| Formula | Space group | System | Method | Remark | ²⁷Al Fermi contact coupling A_iso [MHz] | ²⁷Al anisotropic hyperfine constant b (A∥ = a + 2b) [MHz] |
|---|---|---|---|---|---|---|
| wurtzite aluminium nitride | P63mc | As incorporated on the Al sublattice (AsAl), charge +1, spin 1/2, about Cs symmetry, nucleus: Al with 4 N at 1.87 to 1.91 Å, 1.91 Å from the atom with the most spin | r2SCAN on HSE06 geometries | this charge is never the stable one; the isotropic part lacks core polarization | -8.15 | 0.71 |
| θ-aluminum(III) oxide | C2/m | aluminum–oxygen divacancy (VAl–VO), charge +2, spin 3/2, on the Al site with 4 O at a mean 1.77 Å and the O site with 3 Al at a mean 1.83 Å, about Cs symmetry, nucleus: Al with 4 O at 1.76 to 1.79 Å, 5.98 Å from the atom with the most spin, mean of 2 alike | DD-PBE0 on HSE06 geometries | the ground state is unsure; the isotropic part lacks core polarization | -4.90 | 0.33 |